Formula & Space group & System & Method & Remark & Result \\
\hline
gaseous Ni(C5H5)2 & - & from the crystal with space group P21/c, 2 formula units per primitive cell, an ordered model of a disordered crystal & r2SCAN on an unrelaxed geometry taken from a crystal & - & energy of the S = 0 state relative to the S = 1 state 96 kJ/mol \\
atomic C on the Rh(110) surface & - & 1.6 C atoms/nm², most stable site & rev-vdW-DF2 & - & maximum host-atom displacement 0.11 Å; elastic energy of the host crystal 0.30 eV \\
(0001) face of ruthenium with 25% of its hcp hollows filled by oxygen in a 2×2 superstructure & - & Si atom (bonded to 2 H and 2 I, and to O of the surface) of intact adsorbed SiH2I2, coverage 0.99 per nm² & r2SCAN on r2SCAN+rVV10 geometries & at best metastable, as a reacted form is lower & ground-state Bader charge of Si 2.40 e; QTAIM charge of Si in the presence of the core hole, including the hole's charge 1.42 e; gain in QTAIM electron population of the adsorbate due to the core hole (exaggerates the charge transfer) 0.82 \\
quartz (SiO2) & P3_221 & P_Si–O_i complex, charge +1, atom: Si with 4 O at 1.60 to 1.69 Å, 3.1 Å from the defect & DFT-r2SCAN & - & ground-state Bader charge of Si 3.23 e; defect-induced change in the Bader charge on silicon 0.00 e \\
the gas-phase reaction AgCl(NCMe) → AgCl + MeCN & - & NCMe: acetonitrile & r2SCAN-D4//PBE0-D3(BJ) & not checked against measurements & bond dissociation enthalpy (BDE) at 298 K 128.5 kJ/mol \\
H_i near the a-HfO2/a-SiO2 interface & - & 2.5 Å into the amorphous SiO2 from interface 2, bonded to 1 O at charge +1, bonded to 1 Si at charge -1, Fermi level at the VBM of amorphous HfO2, against H2 molecules & HISS & one site in one model; not converged with the cell's size; not checked against measurements & defect formation energy E_f for q = -1 4.58 eV \\
Pca2₁ ZrO2 with 9.38% Sr on cation sites, compensated by vacancies on 4.69% of O sites & - & stress-free, one quasi-random Zr29Sr3O61 cell, single domain, axis 1 the long one and 3 along the polarization as counted from fluorite & DFT-r2SCAN & not checked against measurements & piezoelectric modulus e33 -1.09 C m⁻²; piezoelectric modulus e31 -0.47 C m⁻²; piezoelectric modulus e32 -1.13 C m⁻²; piezoelectric modulus e15 0.14 C m⁻²; piezoelectric modulus e24 0.71 C m⁻² \\
monoclinic ZrO2 & P21/c & interstitial Zr, charge +1, spin 1/2, about C1 symmetry, nucleus: O with 4 Zr at 2.14 to 2.24 Å, 2.16 Å from the atom with the most spin & DD-PBE0 on HSE06 geometries & - & isotropic ¹⁷O hyperfine constant A_iso 1.95 MHz; anisotropic ¹⁷O hyperfine coupling constant b (A∥ = a + 2b) -3.81 MHz; oxygen-17 quadrupole coupling constant (QCC) 1.16 MHz; ∫(ρ↑ − ρ↓) dV over the atom's Voronoi cell 0.044 electrons \\
β-Si3N4 & - & point defect B_Si, charge 0, spin 1/2, about Cs symmetry, nucleus: N with 1 B at 1.74 Å and 2 Si at 1.81 Å, with the most spin & PBEsol on HSE06 geometries & - & ¹⁴N Fermi contact hyperfine constant 16.5 MHz; nitrogen-14 anisotropic hyperfine parameter (A∥ − a)/2 25.3 MHz; ¹⁴N NQCC 1.43 MHz; ∫(ρ↑ − ρ↓) dV over the atom's Voronoi cell 0.514 electrons \\
SnH2 + CF3 dissociation channel of the isolated SnH2(CF3) molecule & - & - & PBE0-D3(BJ)//ωB97X-D3(BJ) & not checked against measurements & ΔE_diss(0 K) 1.62 eV \\
Si44N62H26 model of a-SiN:H with 20% hydrogen content & - & one HF molecule & transition-state theory on rev-vdW-DF2 on r2SCAN+rVV10 geometries & not checked against measurements; the glass is a bond-switching model; for the intact gas, which may also react with the glass; may be too low, as a cell with no path isn't counted; uncertain by an order of magnitude or more; a real film may be far more permeable; in some cells one of the path's saddles is unconfirmed, so the barrier may be too low & log10 permeability in mol/(m s Pa) at 200 °C (dilute-gas limit, median of 3 cells) -19.1; log10 permeability in mol/(m s Pa) at 400 °C (dilute-gas limit, median of 3 cells) -18.1 \\
the reaction Al(N(CH3)3)* → Al* + N(CH3)3* on Al-terminated γ-TiAl(110) & - & - & harmonic transition-state theory on r2SCAN+rVV10//rev-vdW-DF2 & the same calculation in rev-vdW-DF2 missed its lab check on barriers; the energy of spin polarization is rev-vdW-DF2's; the slab's lower magnetic state isn't used & decadic logarithm of the forward rate coefficient in s⁻¹ at 200 °C 2.4; decadic logarithm of the forward rate coefficient in s⁻¹ at 300 °C 4.3; decadic logarithm of the forward rate coefficient in s⁻¹ at 400 °C 5.7; base-10 logarithm of the per-site reverse rate constant in s⁻¹ at 300 °C and unit coverages 7.4 \\
NiAl & Pm-3m & free-standing (110) nanofilm (thickness 0.61 nm), 3 atomic layers, 300 K, current along [1-10] & PBEsol on rescaled r2SCAN geometries & not checked against measurements & ballistic conductance per unit width for a Fermi level shift of -0.2 eV 7.07 G₀/nm; ballistic conductance per unit width for a Fermi level shift of -0.1 eV 6.95 G₀/nm; ballistic conductance per unit width for a Fermi level shift of +0.1 eV 7.63 G₀/nm; ballistic conductance per unit width for a Fermi level shift of +0.2 eV 8.11 G₀/nm \\
non-crystalline InGaZnO4 & - & Ga atom (bonded to 4 O; 3.84 Å from the defect) at interstitial H (charge -1; as H on metal; nearest metals In at 1.8 Å, In at 2.0 Å, Ga at 3.0 Å, Ga at 3.0 Å and In at 3.1 Å) & HSE06 on r2SCAN geometries & such values missed their lab check; a learned potential made the glass; usually not the lowest form at this charge; includes a lasting rearrangement of the glass & ⁷¹Ga NMR quadrupolar coupling parameter C_Q 8.8 MHz \\
polar orthorhombic (Pca21) ZrO2 with Ge on 9.38% of the cation sites & - & stress-free, one quasi-random Zr29Ge3O64 cell, single domain, axis 1 the long one and 3 along the polarization as counted from fluorite & DFT-HSE06 & not checked against measurements; the polar phase is strongly distorted & elastic constant C11 232 GPa; elastic constant C22 377 GPa; elastic constant C33 385 GPa; elastic constant C23 139 GPa; elastic constant C13 67 GPa; elastic constant C12 104 GPa \\
p(2×2)-O/Ir(111) (0.25 ML, fcc hollow) & - & Cl atom (bonded to Ir of the surface) of reacted SiH2Cl2 (split into ClHSi (on Ir and O), OH (with O from the slab, with no bond to the surface) and Cl (on Ir)), coverage 0.98 per nm² & r2SCAN on r2SCAN+rVV10 geometries & other products may be lower & ground-state Bader charge of Cl -0.45 e; QTAIM charge of Cl in the presence of the core hole, including the hole's charge 0.03 e; gain in QTAIM electron population of the adsorbate due to the core hole (exaggerates the charge transfer) 0.60 \\
gaseous WFCl3 & - & name: trichlorofluorotungsten & r2SCAN-D4//ωB97X-D3(BJ) & the singlet is spin-contaminated, so the true gap is probably about twice this & E(singlet) − E(triplet) 0.36 eV \\
monoclinic HfO2 & - & point defect As_O, on the O site with 3 Hf neighbours at a mean 2.08 Å, net spin 0 μB at charge +1 and 1 μB at charge 0 & HISS + one-dimensional multiphonon theory with HSE06 coupling & it has rearranged away from the named sites; a lower electronic state was found; one charge is never the lowest (negative U); from an extrapolated curve; near or past the s-wave limit, so it only shows fast capture; depends on where the coupling is taken; such values missed their lab check badly, and real capture can be far faster & electron capture cross-section σn at 300 K via direct multiphonon emission, defect charge q = +1 before capture 4.1e-14 cm² \\
non-polar orthorhombic (Pbcn) HfO2 with Ti on 6.25% of the cation sites & - & clamped to the polar phase's (111) plane at +1% biaxial strain, in its own lowest orientation, one quasi-random Hf30Ti2O64 cell & HSE06 on r2SCAN+rVV10 geometries & not checked against measurements & ΔE vs. polar Pca21 film 11.0 meV per formula unit \\
fluorine-passivated α-Al2O3(0001) with 15.3 fluorine atoms per nm² & - & reaction Al(acnac)* + F* + Hacnac(g) → Al(acnac)2* + HF(g) (acnac = 4-iminopent-2-en-2-olate) at a top Al atom (originally bonded to 3 O and 3 F), 1.37 nm² cell & rev-vdW-DF2//r2SCAN+rVV10 & not checked against measurements; a state may be metastable; crowded by its periodic images & ΔE_rxn for the ligand-uptake step -0.04 eV \\
ZrO2 in the tetragonal P42/nmc structure with Fe replacing 18.8% of the cations, charge-balanced by vacancies on 4.69% of the O sites & - & stress-free, one quasi-random Zr26Fe6O61 cell & DFT-r2SCAN & the same calculation in r2SCAN+rVV10 missed its lab check; the tetragonal cell is distorted, and is tetragonal only on average & mean static k value at fixed strain 36.6; lowest principal static κ at fixed strain 25.6; median principal value of the static relative permittivity tensor, constant strain 36.3; largest eigenvalue of the static dielectric tensor at fixed strain 47.9 \\
bare tetragonal SrTiO3(001), SrO-ended & - & etch step *Sr + *OH + HBr(g) → *Sr-Br + H2O(g) (HBr turning OH into H2O, with its Br going to Sr; once the site has reacted with 1 HBr), 1.21 nm² cell & r2SCAN+rVV10 & not checked against measurements & reaction energy from the separated reactants to the separated products -1.05 eV \\
AlH(iPr-amd) adsorbed on Cu(111) & - & iPr-amd: N,N'-diisopropylacetamidinate & RPBE//rev-vdW-DF2 & the same calculation in rev-vdW-DF2 missed its lab check & formation energy taking Al(s), CH4(g), NH3(g) and H2(g) as the reference states 7.35 eV \\
gas-phase dissociative electron attachment e⁻ + Zn(dmae)2 → Zn(dmae) + dmae⁻ & - & dmae: 2-dimethylaminoethoxo & ωB97M-V//ωB97X-D3(BJ) & not checked against measurements & thermodynamic threshold energy at 0 K 2.53 eV \\
reaction Si2H6* → 2 SiH3* on Si-terminated tetragonal MoSi2(112) precovered with 12.1 O per nm² & - & 1.24 nm² cell & harmonic transition-state theory on optB88-vdW//rev-vdW-DF2 & the same calculation in rev-vdW-DF2 missed its lab check on clean surfaces' barriers; the surface itself rearranges; the layer has a lower arrangement that the search missed; the layer rearranges into a lower form than its reference; may include a further rebuilding of the surface; only an estimate, as no saddle converged & decadic logarithm of the forward rate coefficient in s⁻¹ at 200 °C -11.4; decadic logarithm of the forward rate coefficient in s⁻¹ at 300 °C -7.4; decadic logarithm of the forward rate coefficient in s⁻¹ at 400 °C -4.5; base-10 logarithm of the per-site reverse rate constant in s⁻¹ at 300 °C and unit coverages -0.2 \\
In-Ga-Zn oxide (amorphous, 5:1:6 metal atomic ratio) & - & O atom (bonded to 2 In and 2 Zn; 3.05 Å from the defect) at an O vacancy (charge 0; the missing O was bonded to 2 In and 1 Ga; nearest metals Ga at 1.5 Å, In at 1.8 Å, Zn at 3.2 Å, In at 3.3 Å and Zn at 3.4 Å) & DFT-r2SCAN & not checked against measurements; a learned potential made the glass; includes a lasting rearrangement of the glass; with the core hole its sign may differ & initial-state ΔBE(O 1s) vs. the O mean in the defect-free film -0.11 eV; initial-state contribution to the O 1s binding energy shift, referenced to the same atom with no defect present -0.31 eV \\
isolated S⁰–La⁰ atom pair & - & lowest electronic state found, spin-unrestricted & scalar-relativistic r2SCAN & - & ⟨S²⟩ at 0.25 Å 3.75; ⟨S²⟩ at 0.3 Å 4.76; ⟨S²⟩ at 0.35 Å 0.75; ⟨S²⟩ at 0.4 Å 0.75; ⟨S²⟩ at 0.45 Å 0.75; ⟨S²⟩ at 0.5 Å 0.76 \\
gaseous AlH2F⁻ & - & doublet, anion of: fluorodihydridoaluminium & ωB97X-D3(BJ) & - & Al Hirshfeld charge -0.11 e; Hirshfeld (stockholder) charge of each H atom -0.25 e; F Hirshfeld charge -0.40 e; unpaired spin population on aluminum from Hirshfeld analysis 0.85; Hirshfeld atomic spin population of each H 0.06; unpaired spin population on fluorine from Hirshfeld analysis 0.04 \\
one Pb atom on free-standing monolayer 1T-PtS2 with two S vacancies, one in each face and as close as they can be & - & - & rev-vdW-DF2 on r2SCAN+rVV10 geometries & the same calculation in r2SCAN+rVV10 missed its lab check; the empty opening is metastable & binding energy at the most stable site, relative to the free atom (positive = bound) 3.85 eV; transition-state energy relative to the isolated atom, for passage through the sheet -1.71 eV \\
SiGe (F-43m) with In on 0.926% of the Si sites (2.2×10²⁰ cm⁻³) & - & ordered alloy, periodic array of neutral dopants, at the undoped r2SCAN lattice, site symmetry -43m & DFT-r2SCAN & not checked against measurements & mean bond distance between the indium atom and its first neighbours 2.553 Å; In off-center displacement 0.00 Å; mean NN distance dNN of the replaced atom (undoped host) 2.402 Å \\
clean (100) surface of silicon with p(2×2) ordering of buckled dimers & - & C atom (in CH3S; bonded to 3 H and S) of reacted MeSH (split into CH3S (on Si) and H (on Si)), coverage 0.85 per nm² & r2SCAN ΔSCF on r2SCAN+rVV10 geometries & not checked against measurements; other products may be lower & core-level C 1s binding-energy shift (relative to C bonded to 3 H and S in gaseous MeSH) -1.50 eV; initial-state part of the C 1s shift (relative to C bonded to 3 H and S in gaseous MeSH) 0.64 eV; final-state (screening) part of the C 1s shift (relative to C bonded to 3 H and S in gaseous MeSH) -2.14 eV \\
an isolated pair of neutral Mn and Ag atoms & - & lowest electronic state found, relative to the separate atoms & scalar-relativistic LDA & not checked against measurements & interaction energy at a separation of 0.25 Å 11852.6 eV; interaction energy at a separation of 0.3 Å 7600.6 eV; interaction energy at a separation of 0.35 Å 5107.0 eV; interaction energy at a separation of 0.4 Å 3554.6 eV; interaction energy at a separation of 0.45 Å 2550.3 eV; interaction energy at a separation of 0.5 Å 1881.0 eV \\